{"compound": "InAl4P2As3", "space_group": "R3m", "system": "neutral As-on-P antisite (next to 3 Al and 1 In), 30 atoms per supercell", "method": "HSE06@PBE", "calculated widest gap near the Fermi level [eV]": 1.414, "calculated gap between filled and empty levels [eV]": 1.414}
{"compound": "palladium nickel silicide PdNiSi", "space_group": "P-62m", "system": "(10-10) face, 16.0 Å thick layer", "method": "PBEsol", "remark": "doubtful: it includes the strain energy of another functional's geometry", "surface energy [J/m2]": 2.2}
{"compound": "lithium indium oxide LiInO2", "space_group": "R-3m", "system": "(11-20) face, 4.8 Å thick layer", "method": "PBEsol", "mean distance to the nearest neighbour [Å]": 2.009, "distance between the film's outermost nuclei [Å]": 3.061, "shortest distance between two atoms [Å]": 1.926}
{"compound": "zirconium oxide ZrO2", "space_group": "P42/nmc", "system": "(100) face, 7.2 Å thick layer", "method": "SevenNet-l3i5+D3(BJ) (machine-learned potential)", "surface energy [J/m2]": 1.3, "experimental value": "ZrO2 (tetragonal, P42/nmc): mean surface energy = 0.9 J/m² (nanostructure, surface enthalpy, nanocrystalline samples, area from XRD crystallite size, oxide melt solution calorimetry)"}
{"compound": "MoFe2B4", "space_group": "Immm", "system": "(001) surface, 6.3 Å film", "method": "PBEsol", "density of states within about 0.2 eV of the Fermi level [states/eV per atom]": 0.578, "spin polarisation near the Fermi level [%]": -27.54, "largest spin moment on one atom [μB]": 1.554}
{"compound": "alpha-HgS", "system": "S-site Sb, site fraction 1/12", "method": "r²SCAN", "lattice constant a [Å]": 4.342, "lattice constant c [Å]": 9.686, "mean distance from the doped site to its 2 nearest neighbours [Å]": 2.659, "change in volume per atom [%]": 2.899}
{"compound": "InGaS2", "space_group": "R3m", "system": "sheet, 1 layer", "method": "HSE06@PBE", "remark": "doubtful", "ionization energy [eV]": 7.0}
{"compound": "molybdenum chromium silicide MoCrSi2", "space_group": "P21", "system": "(001) face, 14.1 Å thick layer", "method": "PBEsol", "net moment [μB/atom]": 0.2}